DFT results

BaSrCaRuO6 [F-43m] / SevenNet-0 (machine-learned potential) (remark: not the ground state; doubtful: the cell and its end members may not have kept one structure) / excess enthalpy over a mechanical mixture of Fm-3m Ba2CaRuO6 and Fm-3m Sr2CaRuO6: 3.563 meV atom⁻¹